Simulation summary

[r2SCAN+rVV10] Si-doped t-ZrO2 (P42/nmc, 6.25% Si on cation sites), stress-free, one quasi-random Zr30Si2O64 cell: effective coordination number (ECN) of Si = 4.0, average bond length lav of Si = 1.676 Å, effective coordination number (ECN) of Zr = 6.5, average bond length lav of Zr = 2.140 Å, effective coordination number (ECN) of O = 3.0, average bond length lav of O = 2.080 Å
[r2SCAN+rVV10] polar orthorhombic (Pca21) HfO2 with Si on 6.25% of the cation sites, (001) film at -2% biaxial strain, one quasi-random Hf30Si2O64 cell: effective coordination number (ECN) of Si = 5.0, average bond length lav of Si = 1.777 Å, effective coordination number (ECN) of Hf = 6.6, average bond length lav of Hf = 2.110 Å, effective coordination number (ECN) of O = 3.1, average bond length lav of O = 2.070 Å
[r2SCAN+rVV10] tetragonal (P42/nmc) ZrO2 with Si on 6.25% of the cation sites, the dopants occupying adjacent cation planes in turn, normal to the b axis of the polar phase, stress-free, Zr30Si2O64 cell: effective coordination number (ECN) of Si = 4.0, average bond length lav of Si = 1.666 Å, effective coordination number (ECN) of Zr = 6.7, average bond length lav of Zr = 2.153 Å, effective coordination number (ECN) of O = 3.1, average bond length lav of O = 2.087 Å
[r2SCAN+rVV10] Pca2₁ Hf0.5Zr0.5O2 with 6.25% Si on the cation sites, clamped to the polar phase's (001) plane at -1% biaxial strain, in its own lowest orientation, one quasi-random Hf15Zr15Si2O64 cell: effective coordination number (ECN) of Si = 5.3, average bond length lav of Si = 1.798 Å, effective coordination number (ECN) of Hf = 6.4, average bond length lav of Hf = 2.108 Å, effective coordination number (ECN) of Zr = 6.6, average bond length lav of Zr = 2.129 Å
[r2SCAN+rVV10] monoclinic Hf0.5Zr0.5O2 (P21/c) alloyed with Si at 6.25% of the metal sites, stress-free, one quasi-random Hf15Zr15Si2O64 cell: effective coordination number (ECN) of Si = 4.4, average bond length lav of Si = 1.720 Å, effective coordination number (ECN) of Hf = 6.5, average bond length lav of Hf = 2.116 Å, effective coordination number (ECN) of Zr = 6.5, average bond length lav of Zr = 2.128 Å
[r2SCAN+rVV10] tetragonal ZrO2 (P42/nmc) with Si on 12.5% of cation sites in a layer-by-layer filling of adjacent cation planes normal to the polar phase's c axis, stress-free, Zr28Si4O64 cell (remark: the tetragonal cell is distorted, and is tetragonal only on average): effective coordination number (ECN) of Si = 4.0, average bond length lav of Si = 1.665 Å, effective coordination number (ECN) of Zr = 6.5, average bond length lav of Zr = 2.141 Å, effective coordination number (ECN) of O = 2.7, average bond length lav of O = 2.015 Å
[r2SCAN+rVV10] antipolar orthorhombic (Pbca) HfO2 with Si on 12.5% of the cation sites, with the dopants filling adjacent cation planes in turn, normal to the polar phase's b axis, stress-free, Hf28Si4O64 cell: effective coordination number (ECN) of Si = 4.5, average bond length lav of Si = 1.726 Å, effective coordination number (ECN) of Hf = 6.7, average bond length lav of Hf = 2.127 Å, effective coordination number (ECN) of O = 2.9, average bond length lav of O = 2.032 Å
[r2SCAN+rVV10] tetragonal (P42/nmc) HfO2 with Si on 6.25% of the cation sites and uncompensated vacancies on 3.12% of the O sites, stress-free, one quasi-random Hf30Si2O62 cell: effective coordination number (ECN) of Si = 4.0, average bond length lav of Si = 1.670 Å, effective coordination number (ECN) of Hf = 6.3, average bond length lav of Hf = 2.124 Å, effective coordination number (ECN) of O = 3.0, average bond length lav of O = 2.064 Å